Calculations on Ti2PbSrO6 (Fm-3m) with PET-OMAD-S (machine-learned potential) yield a cell volume per atom of 11.9 Å^3/atom.

With MACE-MPA-0 (machine-learned potential), we obtain for NiCoGe4 (P4/nmm) (remark: without LO-TO splitting) a highest Γ-point phonon frequency of 225 cm^-1.